Simulation summary

Compound  Space group  Case  Method  Theoretical minimum direct energy gap [eV]
YSH  P6_3/mmc, hexagonal  -  r2SCAN  2.535
RbIBr2  R-3m, rhombohedral  on the lattice of CsIBr2  HSEsol  3.239
Sr5MgS6  C2/m  +1.2% uniaxial strain along [010]  DD-r2SCANH  4.818
SnB2ZrS3O3  P1, triclinic  on the lattice of PbB2ZrS3O3  PBE0-1/3  4.230